First-principles data

At the r2SCAN+SOC level, a neutral Zn interstitial in MgLa2Zn3Al4 [P-4m2] (30-atom cell, from the pure elements) (remark: doubtful: it includes the strain energy of another functional's geometry) shows a ΔEf of 1.48 eV.
According to r2SCAN meta-GGA, AgPdCa4 [P4/mcc, tetragonal] has a heat of formation of -0.36 eV/atom.
At the r2SCAN+SOC level, N replacing S (site 2 of 3) in a sheet of Sn2S3Te (1 out of 18) (remark: doubtful) shows an electron work function of 5.78 eV.
At the HSE12 level, Ba substituting for Sr in Sr4SbAs [P4/mmm] (1 in 16) shows an electronic DOS in a window of about ±0.4 eV centered on the Fermi energy of 0.391 states/eV per atom.
According to rMS-RPBEl, a (101)-oriented surface of Cu2Pd3V [P4/mmm, tetragonal] (film thickness 13.2 Å) has an electron work function of 4.30 eV.
According to HSE06 hybrid DFT, a (010)-oriented surface of double perovskite RhZnLa2O6 (film thickness 11.3 Å) has a net spin moment of 0.10 Bohr magnetons per atom.
According to HSE06 hybrid DFT, a (010)-oriented surface of NaC [Immm, orthorhombic] (film thickness 8.1 Å) has a calculated smallest direct gap of 4.535 eV.
According to rev-vdW-DF2, AgSeSTaO7 [Ama2, orthorhombic] (remark: doubtful) has a hole conductivity effective mass (directional harmonic mean) of 4.063 m0.
According to DFT-LDA, CaSr11 [P4/mmm, tetragonal] has an electronic DOS in a window of about ±0.4 eV centered on the Fermi energy of 1.556 states/eV per atom.
At the vdW-DF-cx level, Ir3Ca5S4O8 [Amm2, orthorhombic] (remark: doubtful: it includes the strain energy of another functional's geometry) shows an alloy formation enthalpy from the P-62m parent compounds Ca5Ir3O12 and Ca5Ir3S12 of 161.9 meV/atom.
According to PET-MAD-S 1.6+D3(BJ) (machine-learned potential), IrYCa [F-43m, cubic] (remark: without LO-TO splitting) has a highest Γ-point phonon frequency of 208 1/cm.
At the SCAN+rVV10 level, Sn2HgZnTl4S8 [P2, monoclinic] (remark: doubtful: it includes the strain energy of another functional's geometry) shows a heat of formation of -0.47 eV/atom.
At the r2SCAN+SOC level, Nb7Ti [I4/mmm, tetragonal] shows an electronic DOS in a window of about ±0.4 eV centered on the Fermi energy of 1.463 states/eV per atom.
At the DFT (PBEsol) level, neutral Ag on the Al site (site 4 of 4) in Al4CuAg [P3m1, trigonal] (24-atom supercell, elemental reference states) shows a ΔEf of 0.04 eV.
According to TASK, the neutral Ta vacancy in TaKO3 [Cmmm, orthorhombic] (calculated in a cell of 40 atoms) has a total spin magnetic moment of the cell of 1.004 Bohr magnetons and a largest local spin magnetic moment μ_spin of 0.378 Bohr magnetons.
According to r2SCAN meta-GGA, Sb replacing Te (next to 2 Cu) in CuYTe2 [P2/m, monoclinic] (1 out of 16) has an a of 6.869 angstrom, a b of 4.334 angstrom, a c-axis length of 7.498 angstrom, an average nearest-neighbor distance at the 2-coordinate dopant site of 2.525 angstrom and a relative change in volume per atom of -0.524 %.
At the DFT (PBEsol) level, neutral O at an interstitial site in Zn6S5Se [C222, orthorhombic] (24-atom supercell, elemental reference states) shows a ΔEf of 0.17 eV.
At the SOGGA level, Sn substituting for Sb in Ca6NiSb2 [P-62m] (1 in 12) shows an electronic DOS in a window of about ±0.4 eV centered on the Fermi energy of 0.626 states/eV per atom.
According to DD-RSH-CAM, Cd replacing In (site 1 of 2) in AlInN2 [Pmm2, orthorhombic] (1 out of 12) has a calculated HOMO-LUMO gap of 0.965 eV, a total spin magnetic moment of the cell of 1 Bohr magnetons and a largest local spin magnetic moment μ_spin of 0.397 Bohr magnetons.
At the DFT (PBEsol) level, the (110) surface of Fe3Co2Pd [P4/mmm] (5.8 Å film) shows a mean nearest-neighbour distance of 2.409 angstrom, a distance between the top and bottom atomic planes of the slab of 4.031 angstrom and a closest atom–atom distance of 2.344 angstrom.
According to optB88-vdW, the neutral Mn vacancy (site 2 of 2) in CoIrMn6 [P-6m2, hexagonal] (calculated in a cell of 24 atoms) has an electronic DOS in a window of about ±0.4 eV centered on the Fermi energy of 1.243 states/eV per atom.
According to HISS, the neutral Se vacancy (site 2 of 5) in Cd8S2Se5Te [Cm, monoclinic] (calculated in a cell of 32 atoms) has a calculated largest energy gap near the Fermi level of 1.788 eV and a calculated HOMO-LUMO gap of 1.788 eV.
At the r2SCAN meta-GGA level, a (11-20)-oriented surface of Ni2PtCo4 [R3m, rhombohedral] (film thickness 5.1 Å) shows a net spin moment of 1.39 Bohr magnetons per atom.
At the mBEEF level, a (100)-oriented surface of PdIr2Si2 [P4/mbm, tetragonal] (film thickness 7.0 Å) shows an electron work function of 5.19 eV.